Simulation summary

We ran r2SCAN meta-GGA on Ba5C2F2 (C2/m, no. 12) and found that its formation energy per atom is -1.31 eV per atom.
We ran r2SCAN+rVV10 on LaSc3O6 (Pcca) (no spin) and found that its formation energy per atom is -3.79 eV per atom.
We ran r2SCAN meta-GGA on CaPdO2 (Cmcm) and found that its formation energy per atom is -1.88 eV per atom.
When RuInAs2 (P2_1/c, no. 14) is calculated with r2SCAN+rVV10, the formation energy per atom is -0.32 eV per atom.
When Mn2VTe5 (P-1, no. 2) is calculated with r2SCAN+rVV10, the formation energy per atom is -0.48 eV per atom.
When Th2TcCo3 (R-3m, no. 166) (non-spin-polarized) is calculated with r2SCAN meta-GGA, the formation energy per atom is 0.03 eV per atom.
When CuNbO4 (P-1, no. 2) is calculated with r2SCAN meta-GGA, the formation energy per atom is -1.85 eV per atom.
We ran r2SCAN+U on Mg4Ni2SiO8 (I4/mmm) and found that its formation energy per atom is -2.58 eV per atom.